Calculated properties

Calculations on Pb4 Pt1 (P4/nbm) (r2SCAN-optimized geometry) with r2SCAN+SOC + Boltzmann transport with a constant mean free path (remark: the same calculation in r2SCAN missed its lab check; the mean Hall coefficient's sign depends on the scattering that is assumed) yield an apparent charge-carrier density from the modulus of the mean Hall constant at 295 K of 1.40 ×10²² cm⁻³ and a Hall mobility per nm of mean free path at 295 K of 2.12 cm² V⁻¹ s⁻¹.
With rev-vdW-DF2//r2SCAN+rVV10, we obtain for HfCl4 adsorbed on a full inhibitor layer of acetic acid (bound by AcOH + OH* → C2H3O2* + H2O; 4.1 per nm²), less one molecule per cell, on amorphous MoO3 surface bearing 4.1 OH groups per square nanometer, a model of the native oxide on Mo metal (A = 1.46 nm² per cell) (remark: not checked against measurements; a better pose may have been missed; a structure isn't fully relaxed; one patch of a glass that a learned potential made; the reference layer relaxed to a lower form) an adsorption energy for molecular (undissociated) adsorption, negative if favorable of -0.85 eV.
Calculations on the reaction cyclo[CH2CHCHCHCHCHCHCH]* → cyclo[CCH2CHCHCHCHCHCH]* + H* on Si-terminated PtSi(011) (axes b < a < c) with optB88-vdW//rev-vdW-DF2 (remark: not checked against measurements) yield a reaction energy relative to isolated adsorbed species, without coadsorbate interactions of -0.32 eV.
With scalar-relativistic CCSD(T), we obtain for a neutral Sc atom interacting with a neutral I atom in vacuum (different orbitals for different spins, lowest state found) (remark: unlike r2SCAN's) a net unpaired electron count at an internuclear distance of 1.5 Å of 0.00, a net unpaired electron count at an internuclear distance of 1.6 Å of 0.00 and a net unpaired electron count at an internuclear distance of 2.2 Å of 0.00.
With DFT-r2SCAN, we obtain for an N vacancy near the interface of Si3N4 on the polar faces of Al0.25Ga0.75N (5.8 Å deep in Al0.25Ga0.75N from interface 2, the N-polar (000-1) face of Al0.25Ga0.75N in contact with Si3N4, coordinated by 2 Al and 2 Ga) (remark: one site in one model; the same calculation in HSE06 missed its lab check) an effective correlation energy U_eff at charge state +2 of 0.11 eV, an effective correlation energy U_eff at charge state +1 of 2.64 eV and an effective correlation energy U_eff at charge state 0 of 0.49 eV.
With r2SCAN+rVV10 on rev-vdW-DF2 geometries, we obtain for an ordered monolayer of the sulfonic acid C18H38O3S (R-SO3H → RSO3* + ½ H2, R = octadecyl) on clean Co(0001) single-crystal surface (3.81 × 10¹⁴ molecules/cm², 1 per cell) (remark: not checked against measurements; uncertain by about 0.2 μB) an adsorption-induced change in the spin magnetic moment of the ferromagnetic slab of 0.4 μB per molecule.
Calculations on the reaction CHO2* + H* → H2 + CO2* at a full inhibitor layer of HCOOH (bound by HCOOH + NH2* → CHO2* + NH3; 4.3 per nm²) on amorphous Si3N4 with surface densities of 4.3 NH2 and 4.3 NH per nm² (A = 1.16 nm² per cell) with transition-state theory on r2SCAN+rVV10 (remark: this method missed its lab check on layers' densities and losses; its edge-sharing tetrahedra may be unusually reactive; one patch of a glass that a learned potential made; the loss may only thin the layer; the slab has a lower form) yield a log10 of the net turnover frequency in s⁻¹ at 150 °C, neglecting competing reactions of -28.2, a log10 of the net turnover frequency in s⁻¹ at 250 °C, neglecting competing reactions of -20.2, a log10 of the net turnover frequency in s⁻¹ at 350 °C, neglecting competing reactions of -14.8 and a log10 of the net turnover frequency in s⁻¹ at 450 °C, neglecting competing reactions of -10.8.
Calculations on a metal with a share of the trapped electrons at interstitial H (charge -1; with two electrons trapped on metals) in amorphous In-Zn oxide (In:Zn = 5:1) with LAK on r2SCAN geometries (remark: such values missed their lab check, which had only other elements; a learned potential made the glass; most sites may ionize in a larger cell; most sites include a lasting rearrangement of the glass; most sites are probably less stable than at charge +1) yield a mean absolute ¹¹⁵In NQCC (C_Q) for the 6 sites with 5 O in the first coordination shell of 241 MHz.
Calculations on the reaction HfCp2Cl2 → Hf(C5H5)2Cl* + Cl* (HfCp2Cl2 = dichlorobis(cyclopentadienyl)hafnium) on clean (111) facet of Cu (A = 0.88 nm² per cell) with r2SCAN+rVV10 (remark: this method missed its lab check on barriers) yield an Ea from the adsorbed state of 0.29 eV and a ΔE‡ relative to the separated reactants of -0.71 eV.
With scalar-relativistic MP2, we obtain for a neutral O atom interacting with a neutral Y atom in vacuum (lowest-energy electronic solution found, vs. two non-interacting atoms) (remark: not checked against measurements) a pair interaction energy at an interatomic distance of 0.3 Å of 2542.8 eV, a pair interaction energy at an interatomic distance of 0.35 Å of 1731.3 eV, a pair interaction energy at an interatomic distance of 0.4 Å of 1218.4 eV, a pair interaction energy at an interatomic distance of 0.45 Å of 884.3 eV, a pair interaction energy at an interatomic distance of 0.5 Å of 658.7 eV and a pair interaction energy at an interatomic distance of 0.6 Å of 381.5 eV.
With PBEsol ΔSCF on r2SCAN geometries, we obtain for O on C's site next to a vacancy of C in 4H-SiC (P63mc) (4H polytype, charge 0, on the C site with 4 Si at 1.89 Å and the C site with 4 Si at 1.88 to 1.90 Å, atom: O with 3 Si at 1.84 to 1.85 Å, part of the defect) (remark: such values missed their lab check) a ΔEB(O 1s) relative to O_C (q = +2) of -1.09 eV.
Calculations on 2,2,6,6-tetramethyl-3,5-heptanedione (enol) adsorbed on amorphous SiO2 with 4.1 Si-CH3 per nm² (coverage 0.34 per nm², intact) with rev-vdW-DF2//r2SCAN+rVV10 (remark: not checked against measurements; one small patch, and a learned potential made the glass; at best metastable, as a reacted form is lower in r2SCAN+rVV10) yield a binding energy to the surface (negative if bound) of -0.63 eV.
Calculations on Al5 Mo1 (R-3c) with RPBE (remark: not checked against measurements) yield a Sharvin conductance per unit area through the (0001) plane of 0.367 ×10¹⁵ S/m², a Sharvin conductance per unit area through the (10-10) plane of 0.335 ×10¹⁵ S/m², a Sharvin conductance per unit area through the (11-20) plane of 0.330 ×10¹⁵ S/m², a Sharvin conductance per unit area through the (10-11) plane of 0.336 ×10¹⁵ S/m² and an orientation-averaged ballistic conductance per unit area of 0.340 ×10¹⁵ S/m².
With r2SCAN+rVV10, we obtain for Pca2₁ Hf0.5Zr0.5O2 with 3.12% Ti on the cation sites (no applied stress, one quasirandom Zr16Hf15TiO64 supercell, single-domain homogeneous reversal, Pbcm-mediated, O crossing from one side of the cation planes to the other) (remark: this method missed its lab check; real films switch at far lower fields) an Ec,int from the path's maximum slope, forward direction of 14.8 MV/cm and an intrinsic coercive field from max. dE/dP along the path, backward switching of 14.8 MV/cm.
Calculations on B in an interstitial position (B_i) in zirconium disilicide (Cmcm) with LAK + defect scattering theory (remark: not checked against measurements) yield a direction-averaged residual resistivity per atomic percent in the dilute limit of 37.2 μΩ cm per at.%.
Calculations on the formation of the loosely bound complex GaH2(OH2)⁻ and a free H atom by DEA to GaH3(OH2) in the gas phase with CCSD(T)//ωB97X-D3(BJ) (remark: not checked against measurements) yield a thermochemical onset at 0 K of 2.21 eV.
With ωB97M-V//ωB97X-D3(BJ), we obtain for the negative-ion formation pathway Ge(CF3) + e⁻ → CF3⁻ + Ge in the gas phase (remark: not checked against measurements; an atom's spin-orbit lowering may be too small) a thermochemical onset at 0 K of 0.79 eV.
Calculations on gaseous Ni(MeCp)(allyl)⁻ (anion of: (allyl)(methylcyclopentadienyl)nickel) with ωB97M-V//ωB97X-D3(BJ) yield a lowest-energy spin multiplicity of 2.
With r2SCAN+rVV10, we obtain for a vacuum-separated ZrO2 (111) slab containing 5 cation layers and constructed from the monoclinic structure (space group P21/c) (after adsorption of 3 NH3 per 49 Å² on each of the two surfaces) (remark: not checked against measurements; sensitive to the arrangement of H; the k-mesh can miss a band edge) an electron affinity from the bulk CBM, averaged over both surfaces of 0.38 eV.
With DFT-r2SCAN, we obtain for O-site-doped ZnO (P63mc, [F]/([F]+[O]) = 6.25%, N_F = 2.6×10²¹ cm⁻³) (host at its undoped r2SCAN lattice constants, with an ordered array of neutral impurities) (remark: not checked against measurements) a mean lattice strain Δa/a on cell relaxation of 0.591 %, a stress-free strain along c of 0.700 %, a fractional change in lattice spacing normal to c if the supercell were relaxed of 0.537 %, a linear lattice dilation per unit dopant density of 2.23 Å3 and a computed ΔEg from dopant-induced strain only of -0.028 eV.
With PBE0-D3(BJ), we obtain for gaseous Ti(MeCp)F3 a smallest Ti-C interatomic distance, central atom to ligand of 2.347 angstrom, a longest Ti–C distance from central atom to ligand of 2.388 angstrom, a r(Ti-F) between the central atom and the ligand of 1.771 angstrom, a partial charge on the central Ti from IAO population analysis of 1.65 e and a Q_Bader of the central Ti of 2.29 e.
With HSE06//r2SCAN+rVV10, we obtain for the reaction HF(g) → HF(surface, split or whole) on hydroxylated cubic bixbyite In2O3(111) (initial bridging OH density 3.4 nm⁻²) at an adsorbed HF coverage of 4.5 nm⁻² (surface area of 1.78 nm² per cell) (remark: not checked against measurements; a rebuilt layer, which a real surface needn't reach) a mean energy of reaction for building up this coverage from zero of -1.20 eV and an avg. reaction energy, initial coverage 3.4 nm⁻², final coverage as stated of -0.87 eV.
Calculations on the reaction cyclo[CH2CH2CH2CHCH2CH2CHCH]* → cod* + H* on Ir(111) (cod: 1,5-cyclooctadiene) with r2SCAN+rVV10//rev-vdW-DF2 (remark: not checked against measurements) yield a reaction energy relative to isolated adsorbed species, without coadsorbate interactions of -0.11 eV.
With DFT-r2SCAN, we obtain for Li-Ga co-doped wurtzite ZnO with 4.17% Li and 4.17% Ga on the cation sites (unstressed, one Zn44Li2Ga2O48 SQS, uniform polarity inversion across the flat-layer hexagonal state) (remark: the same calculation in r2SCAN+rVV10 missed its lab check; real films switch at far lower fields) an Ec,int from the path's maximum slope, forward direction of 18.3 MV/cm and an intrinsic coercive field from max. dE/dP along the path, backward switching of 17.9 MV/cm.